GGA-PBE gives wurtzite ZnS (uniaxial strain ε = -3% along [112̄0]) a theoretical direct band gap of 2.183 eV. When unstrained ZnS (2H, P63mc) is measured, the band gap is 3.91 eV (2 K, gap at Gamma).
GW (G0W0@PBE) gives BaTiO3 [Amm2] (+1% uniaxial strain along [010]) a theoretical direct band gap of 4.717 eV. Experiment gives unstrained BaTiO3 (tetragonal, P4mm) a smallest direct gap of 3.13 eV (single crystal, 298 K, from k^2 extrapolation, optical absorption edge).